First-principles data

compound; symmetry; theory; remark; energy of mixing ΔE_mix (reference states: Rb₂SrZn₂S₄ and Rb₂SrZn₂Se₄, both in space group C2/m) [meV per atom]
Zn₂SrRb₂Se₃S; No. 8; DFT-LDA; doubtful: it includes the strain energy of another functional's geometry; 8.521